formula; space group; case; theory; static dielectric constant
hexagonal Al2CO; P-6m2; pressurized to 9 GPa; PBEsol; 13